[DFT (r2SCAN)] Ba8Sr8Ga16O39(O2) (P1), no spin: cell volume per atom = 15.3 Å^3/atom
[r2SCAN+rVV10] ordered InAs0.9375P0.0625 (I-43m, #217): cell volume per atom = 27.9 Å^3/atom
[r2SCAN+rVV10] Sc3SbTe2 (C2/m, #12): cell volume per atom = 25.2 Å^3/atom
[DFT (r2SCAN)] SrLa4Pt4 (Pnma, #62): cell volume per atom = 26.5 Å^3/atom